Crystal; Space group; Method; Bulk modulus [GPa]
Ba1 Bi1 Na1; F-43m; PET-OMat-S (machine-learned potential); 20
ordered Sn0.25Si0.375Ge0.375; Cm; PBEsol; 68
Cs2TeI4; I4/mmm; PBEsol; 8
Ge1 La1 Ni2; R-3m; PET-OMat-S (machine-learned potential); 92
Ag5 La1; F-43m; PBEsol; 96
Ga1 Ir7; Fm-3m; PBEsol; 350
ordered Al0.5In0.5As0.25Sb0.75; C2; PET-OMat-S (machine-learned potential); 45
As1 K1 Na1 Rb1; P63mc; LDA; 20